Computed values

bare C54-TiSi2(001), reaction [C4H9S]* + Hf(NMe2)4 → NMe2* + [C4H9S]Hf(NMe2)3 (Hf(NMe2)4 = tetrakis(dimethylamido)hafnium) at a full inhibitor layer of butanethiol (bound by BuSH → C4H9S* + H*; 5.1 per nm²), 1.57 nm² cell, gas at 10 Pa by transition-state theory on rev-vdW-DF2//r²SCAN+rVV10 (remark: not checked against measurements; from a constrained structure, not a true saddle; the final products' energy is unknown; the slab has a lower form; with estimated vibrations) → log10 of the net rate per site in s⁻¹, ignoring competing reactions (150 °C) -58.3, log10 of the net rate per site in s⁻¹, ignoring competing reactions (250 °C) -48.5, log10 of the net rate per site in s⁻¹, ignoring competing reactions (350 °C) -41.9
wurtzite CoO(0001) with 5.7 bridging OH per nm² (a model of cobalt's native oxide), reaction MoCl5 → MoCl4* + Cl* at a full inhibitor layer of aniline (bound by aniline + OH* → C6H6N* + H2O; 3.6 per nm²), less one molecule per cell,, 1.40 nm² cell, gas at 10 Pa by transition-state theory on optB88-vdW//r²SCAN+rVV10 (remark: not checked against measurements; a higher saddle may lie on the way; a product has no bond to the surface, and might desorb; from a constrained structure, not a true saddle; its electronic state is in doubt; this method nearly closes the oxide's gap; with estimated vibrations) → log10 of the net rate per site in s⁻¹, ignoring competing reactions (250 °C) 4.1, log10 of the net rate per site in s⁻¹, ignoring competing reactions (400 °C) 4.1, log10 of the net rate per site in s⁻¹, ignoring competing reactions (550 °C) 4.0
Co(0001) with 1 ML of H in fcc hollow sites, reaction H2 → H* + H*, 0.84 nm² slab cell, gas phase at 10 Pa by transition-state theory on optB88-vdW//r²SCAN+rVV10 (remark: r2SCAN+rVV10 missed its lab check on barriers; assumes that the H is carried off) → log10 of the net rate per site in s⁻¹, ignoring competing reactions (150 °C) -14.7, log10 of the net rate per site in s⁻¹, ignoring competing reactions (250 °C) -11.4, log10 of the net rate per site in s⁻¹, ignoring competing reactions (350 °C) -9.2, log10 of the net rate per site in s⁻¹, ignoring competing reactions (450 °C) -7.5
a-SiO2 (4.1 OH/nm²), reaction O-H* + MoCl5 → O-MoCl4* + HCl at a full inhibitor layer of ethanol (bound by EtOH + OH* → C2H5O* + H2O; 3.4 per nm²), 1.45 nm² slab cell, gas phase at 10 Pa by transition-state theory on rev-vdW-DF2//r²SCAN+rVV10 (remark: not checked against measurements; one patch of a glass that a learned potential made; other bonds change too; the slab has a lower form; with estimated vibrations) → log10 of the net rate per site in s⁻¹, ignoring competing reactions (250 °C) -13.0, log10 of the net rate per site in s⁻¹, ignoring competing reactions (400 °C) -10.2, log10 of the net rate per site in s⁻¹, ignoring competing reactions (550 °C) -8.4
bare TiN(100), reaction [C4H9S]* + Mo(NMe2)4 → NMe2* + [C4H9S]Mo(NMe2)3 (Mo(NMe2)4 = tetrakis(dimethylamido)molybdenum) at a full inhibitor layer of butanethiol (bound by BuSH → C4H9S* + ½ H2; 5.6 per nm²), 1.78 nm² cell, gas at 10 Pa by transition-state theory on rev-vdW-DF2//r²SCAN+rVV10 (remark: not checked against measurements; from a constrained structure, not a true saddle; its electronic state is in doubt; the final products' energy is unknown; the reference layer relaxed to a lower form; with estimated vibrations) → log10 of the net rate per site in s⁻¹, ignoring competing reactions (150 °C) -91.1, log10 of the net rate per site in s⁻¹, ignoring competing reactions (250 °C) -75.0, log10 of the net rate per site in s⁻¹, ignoring competing reactions (350 °C) -64.0
a-TiO2 (4.1 OH/nm²), reaction OH* + AcOH → OAc* + H2O (AcOH = acetic acid), 1.46 nm² slab cell, gas phase at 10 Pa by transition-state theory on HSE06-D3(BJ)//r²SCAN+rVV10 (remark: r2SCAN+rVV10 missed its lab check on sticking probabilities; one patch of a glass that a learned potential made) → log10 of the net rate per site in s⁻¹, ignoring competing reactions (150 °C) 4.5, log10 of the net rate per site in s⁻¹, ignoring competing reactions (250 °C) 4.5, log10 of the net rate per site in s⁻¹, ignoring competing reactions (350 °C) 4.4, log10 of the net rate per site in s⁻¹, ignoring competing reactions (450 °C) 4.4
clean (110) facet of W, reaction Et2S → C2H5S* + C2H5* (Et2S = diethyl sulfide), 1.13 nm² slab cell, gas phase at 10 Pa by transition-state theory on optB88-vdW//r²SCAN+rVV10 (remark: r2SCAN+rVV10 missed its lab check on sticking probabilities; with estimated vibrations) → log10 of the net rate per site in s⁻¹, ignoring competing reactions (150 °C) 3.3, log10 of the net rate per site in s⁻¹, ignoring competing reactions (250 °C) 4.3, log10 of the net rate per site in s⁻¹, ignoring competing reactions (350 °C) 4.3, log10 of the net rate per site in s⁻¹, ignoring competing reactions (450 °C) 4.3
bare Mo(110), reaction [O]* + MoCl5 → Cl* + [O]MoCl4 at a full inhibitor layer of CF3COOH (bound by CF3COOH → C2OF3* + O* + ½ H2; 3.9 per nm²), 1.54 nm² cell, gas at 10 Pa by transition-state theory on r²SCAN+rVV10 (remark: not checked against measurements; with estimated vibrations) → log10 of the net rate per site in s⁻¹, ignoring competing reactions (250 °C) -2.4, log10 of the net rate per site in s⁻¹, ignoring competing reactions (400 °C) -2.0, log10 of the net rate per site in s⁻¹, ignoring competing reactions (550 °C) -1.8
amorphous Al2O3 with 7.2 OH per nm², reaction SiPh(OMe)3 → SiPh(OMe)2* + OMe* (SiPh(OMe)3 = trimethoxy(phenyl)silane), 2.22 nm² cell, gas at 10 Pa by transition-state theory on ωB97M-V//r²SCAN+rVV10 (remark: r2SCAN+rVV10 missed its lab check on sticking probabilities; a product has no bond to the surface, and might desorb; one patch of a glass that a learned potential made; the product can fall back, so it assumes a further step that takes 1 s; the slab has a lower form; with estimated vibrations) → log10 of the net rate per site in s⁻¹, ignoring competing reactions (150 °C) -7.0, log10 of the net rate per site in s⁻¹, ignoring competing reactions (250 °C) -6.4, log10 of the net rate per site in s⁻¹, ignoring competing reactions (350 °C) -8.0, log10 of the net rate per site in s⁻¹, ignoring competing reactions (450 °C) -9.2
clean (0001) facet of Ru, reaction [C6H15O3Si]* + Ru(EtCp)(dmpd) → dmpd* + [C6H15O3Si]Ru(EtCp)* (Ru(EtCp)(dmpd) = (2,4-dimethylpentadienyl)(ethylcyclopentadienyl)ruthenium) at a full inhibitor layer of trimethoxy(propyl)silane (bound by Si(nPr)(OMe)3 → SiC6H15O3* + ½ H2; 1.9 per nm²), 1.57 nm² slab cell, gas phase at 10 Pa by transition-state theory on optB88-vdW//r²SCAN+rVV10 (remark: not checked against measurements; from a constrained structure, not a true saddle; the final products' energy is unknown; with estimated vibrations) → log10 of the net rate per site in s⁻¹, ignoring competing reactions (150 °C) -38.6, log10 of the net rate per site in s⁻¹, ignoring competing reactions (250 °C) -31.5, log10 of the net rate per site in s⁻¹, ignoring competing reactions (350 °C) -26.6
a-HfO2 (6.7 OH/nm²), reaction O-H* + Hf(NMe2)4 → O-Hf(NMe2)3* + HNMe2 (Hf(NMe2)4 = tetrakis(dimethylamido)hafnium) at a full inhibitor layer of trimethoxy(propyl)silane (bound by Si(nPr)(OMe)3 + H* → SiC5H13O2* + CH4O; 2.5 per nm²), 1.19 nm² slab cell, gas phase at 10 Pa by transition-state theory on ωB97M-V//r²SCAN+rVV10 (remark: not checked against measurements; an unconfirmed saddle; one patch of a glass that a learned potential made; with estimated vibrations) → log10 of the net rate per site in s⁻¹, ignoring competing reactions (150 °C) -24.8, log10 of the net rate per site in s⁻¹, ignoring competing reactions (250 °C) -21.1, log10 of the net rate per site in s⁻¹, ignoring competing reactions (350 °C) -18.6
a-Ta2O5 (4.7 OH/nm²), reaction O-H* + hexyne → O-(hexyne·H)* (hexyne = 3-hexyne), 1.27 nm² slab cell, gas phase at 10 Pa by transition-state theory on ωB97M-V//r²SCAN+rVV10 (remark: r2SCAN+rVV10 missed its lab check on sticking probabilities; a lower path may exist; one patch of a glass that a learned potential made; the saddle may be that of another motion; the slab has a lower form) → log10 of the net rate per site in s⁻¹, ignoring competing reactions (150 °C) -9.1, log10 of the net rate per site in s⁻¹, ignoring competing reactions (250 °C) -7.7, log10 of the net rate per site in s⁻¹, ignoring competing reactions (350 °C) -6.7, log10 of the net rate per site in s⁻¹, ignoring competing reactions (450 °C) -5.9
Si(100)-(2×1), with one H on each dimer atom, reaction [C4H9O3P]H* + MoCl5 → [C4H9O3P]MoCl4* + HCl at a full inhibitor layer of butylphosphonic acid (bound by BuPO3H2 + H* → PC4H10O3* + H2; 5.1 per nm²), 1.18 nm² cell, gas at 10 Pa by transition-state theory on optB88-vdW//r²SCAN+rVV10 (remark: not checked against measurements; a chelated product may be lower; from a constrained structure, not a true saddle; its electronic state is in doubt; the separated products may be too high; the true top may be higher; with estimated vibrations) → log10 of the net rate per site in s⁻¹, ignoring competing reactions (250 °C) -17.3, log10 of the net rate per site in s⁻¹, ignoring competing reactions (400 °C) -13.5, log10 of the net rate per site in s⁻¹, ignoring competing reactions (550 °C) -11.0
clean (111) facet of Cu, reaction Ru(dmbd)(CO)3 → Ru(CO)3* + dmbd* (Ru(dmbd)(CO)3 = tricarbonyl(2,3-dimethylbutadiene)ruthenium) at a full inhibitor layer of ethanol (bound by EtOH → C2H5O* + ½ H2; 4.7 per nm²), less one molecule per cell,, 1.48 nm² slab cell, gas phase at 10 Pa by transition-state theory on optB88-vdW//r²SCAN+rVV10 (remark: not checked against measurements; a by-product's leaving isn't counted; from a constrained structure, not a true saddle; the inhibitors move aside, over an unknown barrier; the product can fall back, so it assumes a further step that takes 1 s; with estimated vibrations) → log10 of the net rate per site in s⁻¹, ignoring competing reactions (150 °C) -4.5, log10 of the net rate per site in s⁻¹, ignoring competing reactions (250 °C) -6.3, log10 of the net rate per site in s⁻¹, ignoring competing reactions (350 °C) -7.6
clean (111) facet of Pt, reaction [C5H6O2]H* + HfCl4 → [C5H6O2]HfCl3* + HCl at a full inhibitor layer of acetylacetone (enol) (bound by Hacac → C5H7O2* + ½ H2; 2.4 per nm²), 1.67 nm² slab cell, gas phase at 10 Pa by transition-state theory on rev-vdW-DF2//r²SCAN+rVV10 (remark: not checked against measurements; with estimated vibrations) → log10 of the net rate per site in s⁻¹, ignoring competing reactions (150 °C) 1.3, log10 of the net rate per site in s⁻¹, ignoring competing reactions (250 °C) 1.0, log10 of the net rate per site in s⁻¹, ignoring competing reactions (350 °C) 0.8
hydroxylated wurtzite ZnO(0001), with 5.6 bridging OH per nm², reaction MoO2Cl2 → MoO2Cl* + Cl*, 1.08 nm² cell, gas at 10 Pa by transition-state theory on r²SCAN+rVV10 (remark: this method missed its lab check on sticking probabilities; a higher saddle may lie on the way; a lower path may exist; includes a rearrangement of the surface; other bonds change too; the polar slab has an unscreened field; the product can fall back, so it assumes a further step that takes 1 s) → log10 of the net rate per site in s⁻¹, ignoring competing reactions (150 °C) 0.5, log10 of the net rate per site in s⁻¹, ignoring competing reactions (250 °C) 0.5, log10 of the net rate per site in s⁻¹, ignoring competing reactions (350 °C) 0.5, log10 of the net rate per site in s⁻¹, ignoring competing reactions (450 °C) 0.5
amorphous Si3N4 with 4.3 NH2 and 4.3 NH per nm², reaction N-H* + Hf(NMe2)4 → N-Hf(NMe2)3* + HNMe2 (Hf(NMe2)4 = tetrakis(dimethylamido)hafnium) at a full inhibitor layer of butyltrihydroxysilane (bound by Si(nBu)(OH)3 + NH2* → SiC4H11O3* + NH3; 3.4 per nm²), 1.16 nm² cell, gas at 10 Pa by transition-state theory on r²SCAN+rVV10 (remark: not checked against measurements; from a constrained structure, not a true saddle; its edge-sharing tetrahedra may be unusually reactive; one patch of a glass that a learned potential made; the final products' energy is unknown; the slab has a lower form; with estimated vibrations) → log10 of the net rate per site in s⁻¹, ignoring competing reactions (150 °C) -77.9, log10 of the net rate per site in s⁻¹, ignoring competing reactions (250 °C) -64.3, log10 of the net rate per site in s⁻¹, ignoring competing reactions (350 °C) -55.0
Cu2O(100) with 5.6 bridging OH/nm² (model of native copper oxide), reaction Ru(EtCp)2 → C14H17Ru* + H* (by C-H scission, and then H2O leaves to the gas; Ru(EtCp)2 = bis(ethylcyclopentadienyl)ruthenium) at a full inhibitor layer of bis(dimethylamino)dimethylsilane (bound by SiMe2(NMe2)2 + H* → SiC4H12N* + C2H7N; 1.4 per nm²), 1.43 nm² slab cell, gas phase at 10 Pa by transition-state theory on r²SCAN+rVV10 (remark: not checked against measurements; with estimated vibrations) → log10 of the net rate per site in s⁻¹, ignoring competing reactions (150 °C) -10.3, log10 of the net rate per site in s⁻¹, ignoring competing reactions (250 °C) -8.1, log10 of the net rate per site in s⁻¹, ignoring competing reactions (350 °C) -6.9
bare cubic TaN(100), distorted, reaction Ru(dmpd)2 → C14H21Ru* + H* (by C-H scission, on the surface's metal atoms; Ru(dmpd)2 = bis(2,4-dimethylpentadienyl)ruthenium), 1.54 nm² slab cell, gas phase at 10 Pa by transition-state theory on optB88-vdW//r²SCAN+rVV10 (remark: r2SCAN+rVV10 missed its lab check on sticking probabilities; includes a rearrangement of the surface; its electronic state is in doubt; other bonds change too; the adsorbed molecule has a nearly broken bond; the ideal slab's distortion is peculiar to this cell) → log10 of the net rate per site in s⁻¹, ignoring competing reactions (150 °C) 4.2, log10 of the net rate per site in s⁻¹, ignoring competing reactions (250 °C) 4.1, log10 of the net rate per site in s⁻¹, ignoring competing reactions (350 °C) 4.1, log10 of the net rate per site in s⁻¹, ignoring competing reactions (450 °C) 4.1
amorphous MoO3 with 4.1 OH/nm² (model of the native oxide on Mo), reaction O-H* + Ru(tmm)(CO)3 → O-Ru(CO)3(tmm·H)* (Ru(tmm)(CO)3 = tricarbonyl(trimethylenemethane)ruthenium) at a full inhibitor layer of acetic acid (bound by AcOH + OH* → C2H3O2* + H2O; 4.1 per nm²), less one molecule per cell,, 1.46 nm² slab cell, gas phase at 10 Pa by transition-state theory on HSE06-D3(BJ)//r²SCAN+rVV10 (remark: not checked against measurements; a structure isn't fully relaxed; from a constrained structure, not a true saddle; one patch of a glass that a learned potential made; the product can fall back, so it assumes a further step that takes 1 s; the reference layer relaxed to a lower form; with estimated vibrations) → log10 of the net rate per site in s⁻¹, ignoring competing reactions (150 °C) -6.8, log10 of the net rate per site in s⁻¹, ignoring competing reactions (250 °C) -7.3, log10 of the net rate per site in s⁻¹, ignoring competing reactions (350 °C) -8.2